Calculated properties

With r²SCAN+rVV10, we obtain for the reaction O-H* + SnH4 → O-SnH3* + H2 (first ligand exchange) on hydroxylated rutile-SnO$_{2}$(110) carrying 4.7 terminal OH nm⁻² and 4.7 bridging OH nm⁻² (1.29 nm² supercell) (remark: sensitive to the slab's thickness) a Bader charge of the reacting Sn atom at the transition state of 1.72 e.